Simulation summary

DFT-r2SCAN run on RbKCl2 in Fm-3m finished: formation energy = -2.2 eV atom⁻¹
DFT (LDA) run on CrCo₅, (100) thin film, parent-cubic {110} orientation, thickness of about 7 Å, with replacement of the outermost cobalt by rhodium (remark: doubtful) finished: magnetization M = 0.4 Bohr magnetons per atom